DFT results

## W6IrCo [Pm-3], In substituting for Ir, 1 in 4
r2SCAN results
remark: doubtful: it includes the strain energy of another functional's geometry
ΔE_sub: 2.02 eV